First-principles data

W₂Mo₂S₃Se₅ (space group P3m1, No. 156), neutral W(Mo) center (next to 3 S and 3 Se), 36-atom supercell by PBE0@PBE -> calculated largest gap near EF 1.661 eV, calculated energy separation between the highest filled and lowest empty states 1.661 eV
FeCoPt₆Ni₄ intermetallic (space group I4/mmm, No. 139) by MACE-MPA-0 (machine-learned potential) -> incompressibility 214 GPa
TiNbSi₄ (titanium niobium silicide) (space group F222, No. 22), Zr(Ti) center, on 1 of 6 sublattice sites by PBE (remark: doubtful: it includes the strain energy of another functional's geometry) -> substitution energy E_sub 0.11 eV
NaBiO2 (space group P21/m), (001) surface, 6.5 Å film by r2SCAN (remark: doubtful: the cells may differ in a second way, such as a distortion that only some of them made, so their differences needn't come from the stated change) -> ionization potential 4.52 eV
Gd₂O₂Se (gadolinium oxyselenide) (space group P3̄m1, No. 164), (112̄0)-oriented surface, 5.8-Å-thick slab by PBEsol -> ionization potential 4.10 eV
Ta3Nb4VN8 (space group Cm), neutral V-on-Nb antisite (site 4 of 4), 32-atom cell by PBEsol -> electronic DOS in a window of about ±0.4 eV centered on the Fermi energy 0.132 states/eV per atom
NbCrAlC (space group P-6m2), (11-20) surface, 4.5 Å film by PBEsol -> electronic DOS in a window of about ±0.2 eV centered on the Fermi energy 0.871 states/eV per atom
Ge3SiO8 (space group C2), neutral O interstitial, 24-atom cell, from the pure elements by PBE+D3(BJ) (remark: doubtful: it includes the strain energy of another functional's geometry) -> E_form 1.80 eV